Simulation summary

Q: What does HSE12s give for Y3ScC2 [R-3m]?
A: The elastic constant C33 is 120.2 GPa, the elastic constant C44 is 18.75 GPa, the highest zone-centre vibration of the computed cell is 538.5 cm⁻¹, the energy of mixing from Y2C and Sc2C in the R-3m structure is 24.24 meV/atom, the Poisson's ratio (Hill average) is 0.273 and the longitudinal speed of sound in a polycrystal is 5.393 km/s.

Q: What does HSE give for K2CdCl2Br2 [I4/mmm]?
A: The elastic constant C33 is 33.14 GPa, the elastic constant C44 is 5.74 GPa, the Poisson's ratio (Hill average) is 0.315, the longitudinal speed of sound in a polycrystal is 3.139 km/s, the transverse speed of sound in a polycrystal is 1.630 km/s and the elastic Debye temperature is 170.3 K.

Q: What does GGA-PBEsol give for Ti4Pt [R-3m]?
A: The elastic constant C33 is 267.5 GPa, the elastic constant C44 is 66.11 GPa, the Drude plasma energy (mean over directions) is 3.672 eV, the Drude plasma energy (in the basal plane) is 3.720 eV, the resistivity times mean free path, ρλ (mean over directions) is 9.865 10⁻¹⁶ Ω m² and the resistivity times mean free path, ρλ (in the basal plane) is 9.419 10⁻¹⁶ Ω m².

Task: estimate the HSE result for BaHfSb2 [R-3m].
Answer: elastic constant C33 92.73 GPa, elastic constant C44 43.72 GPa, Poisson's ratio (Hill average) 0.265, longitudinal speed of sound in a polycrystal 3.583 km/s, transverse speed of sound in a polycrystal 2.026 km/s and elastic Debye temperature 211.0 K

Task: estimate the r²SCAN+D3(BJ) result for YFClI [R3m].
Answer: elastic constant C33 25.72 GPa, elastic constant C44 6.23 GPa and Poisson's ratio (Hill average) 0.286

Q: What does GGA-PBEsol give for LuNa2GaS4 [I-4]?
A: The elastic constant C33 is 22.94 GPa, the elastic constant C44 is 12.43 GPa, the Poisson's ratio (Hill average) is 0.382, the longitudinal speed of sound in a polycrystal is 3.232 km/s, the transverse speed of sound in a polycrystal is 1.410 km/s and the elastic Debye temperature is 161.4 K.

Task: estimate the GGA-PBEsol result for Rh4ZnGe2 [P4/mmm].
Answer: elastic constant C33 351.5 GPa, elastic constant C44 78.27 GPa, Poisson's ratio (Hill average) 0.318, longitudinal speed of sound in a polycrystal 5.599 km/s, transverse speed of sound in a polycrystal 2.895 km/s and elastic Debye temperature 399.1 K

Q: What does GGA-PBEsol give for TiMo5Al2C4 [P3m1]?
A: The elastic constant C33 is 359.5 GPa, the elastic constant C44 is 136.0 GPa, the Poisson's ratio (Hill average) is 0.275, the longitudinal speed of sound in a polycrystal is 7.277 km/s, the transverse speed of sound in a polycrystal is 4.056 km/s and the elastic Debye temperature is 584.3 K.

Task: estimate the HSE result for NbAgAu [P63/mmc].
Answer: elastic constant C33 403.4 GPa, elastic constant C44 40.24 GPa, Poisson's ratio (Hill average) 0.317, longitudinal speed of sound in a polycrystal 4.516 km/s, transverse speed of sound in a polycrystal 2.339 km/s and elastic Debye temperature 302.7 K

Q: What does r²SCAN give for GaAlO3 [R-3]?
A: The elastic constant C33 is 437.1 GPa, the elastic constant C44 is 110.1 GPa, the Poisson's ratio (Hill average) is 0.277, the longitudinal speed of sound in a polycrystal is 8.897 km/s, the transverse speed of sound in a polycrystal is 4.944 km/s and the elastic Debye temperature is 785.5 K.

Task: estimate the HSE result for Sc4S [R-3m].
Answer: elastic constant C33 143.7 GPa, elastic constant C44 21.92 GPa, Poisson's ratio (Hill average) 0.349, longitudinal speed of sound in a polycrystal 5.561 km/s, transverse speed of sound in a polycrystal 2.680 km/s and elastic Debye temperature 316.5 K

Q: What does r²SCAN give for ordered Hf0.5Zr0.5B2 [P6/mmm]?
A: The elastic constant C33 is 459.5 GPa, the elastic constant C44 is 264.0 GPa, the Poisson's ratio (Hill average) is 0.129, the longitudinal speed of sound in a polycrystal is 8.241 km/s, the transverse speed of sound in a polycrystal is 5.378 km/s and the elastic Debye temperature is 812.7 K.

Task: estimate the GGA-PBEsol result for Sc4N3 [I4/mmm].
Answer: elastic constant C33 338.0 GPa, elastic constant C44 125.0 GPa, Poisson's ratio (Hill average) 0.199, longitudinal speed of sound in a polycrystal 9.107 km/s, transverse speed of sound in a polycrystal 5.583 km/s and elastic Debye temperature 783.6 K

Task: estimate the GFN1-xTB (tight binding) result for MoSi5C6 [P3m1].
Answer: elastic constant C33 354.0 GPa, elastic constant C44 89.75 GPa, Poisson's ratio (Hill average) 0.244, longitudinal speed of sound in a polycrystal 9.446 km/s, transverse speed of sound in a polycrystal 5.495 km/s and elastic Debye temperature 798.4 K

Task: estimate the HSE result for HfPtPd2 [P4/mmm].
Answer: elastic constant C33 320.6 GPa, elastic constant C44 119.4 GPa, Poisson's ratio (Hill average) 0.287, longitudinal speed of sound in a polycrystal 4.779 km/s, transverse speed of sound in a polycrystal 2.613 km/s and elastic Debye temperature 345.4 K

Task: estimate the GGA-PBEsol result for MgHg3S4 [P-4m2].
Answer: elastic constant C33 67.54 GPa, elastic constant C44 24.52 GPa, Poisson's ratio (Hill average) 0.374, longitudinal speed of sound in a polycrystal 3.578 km/s, transverse speed of sound in a polycrystal 1.603 km/s and elastic Debye temperature 184.9 K

Q: What does HSE give for Ag4Si [I-42m]?
A: The elastic constant C33 is 142.3 GPa, the elastic constant C44 is 49.65 GPa and the Poisson's ratio (Hill average) is 0.327.

Task: estimate the GGA-PBEsol result for Ta3Pt4 [I4/mmm].
Answer: elastic constant C33 420.5 GPa, elastic constant C44 125.2 GPa and Poisson's ratio (Hill average) 0.354

Task: estimate the GGA-PBEsol result for MoRu3Si4 [R3].
Answer: elastic constant C33 436.6 GPa, elastic constant C44 80.73 GPa, Poisson's ratio (Hill average) 0.305, longitudinal speed of sound in a polycrystal 6.783 km/s, transverse speed of sound in a polycrystal 3.591 km/s and elastic Debye temperature 506.1 K

Task: estimate the HSE result for RuPtAl2 [P4/mmm].
Answer: elastic constant C33 368.8 GPa, elastic constant C44 126.5 GPa, Poisson's ratio (Hill average) 0.254, longitudinal speed of sound in a polycrystal 6.097 km/s, transverse speed of sound in a polycrystal 3.500 km/s and elastic Debye temperature 486.1 K

Q: What does HSE give for Mg3Y2Lu [P4/mmm]?
A: The elastic constant C33 is 61.86 GPa, the elastic constant C44 is 48.08 GPa and the Poisson's ratio (Hill average) is 0.239.

Q: What does rev-vdW-DF2 give for Sb2S2Se [R3m]?
A: The elastic constant C33 is 39.70 GPa, the elastic constant C44 is 22.46 GPa, the Poisson's ratio (Hill average) is 0.236 and the hole mass (harmonic mean over directions) is 0.882 m_e.

Task: estimate the GGA-PBEsol result for TiCu3Zn4 [P4/mmm].
Answer: elastic constant C33 150.7 GPa, elastic constant C44 94.09 GPa, Poisson's ratio (Hill average) 0.327, longitudinal speed of sound in a polycrystal 4.971 km/s, transverse speed of sound in a polycrystal 2.518 km/s and elastic Debye temperature 357.2 K

Q: What does r²SCAN give for BaCa2MgO [P4/mmm]?
A: The elastic constant C33 is 63.78 GPa, the elastic constant C44 is 27.73 GPa, the Poisson's ratio (Hill average) is 0.235, the longitudinal speed of sound in a polycrystal is 4.630 km/s, the transverse speed of sound in a polycrystal is 2.724 km/s and the elastic Debye temperature is 296.7 K.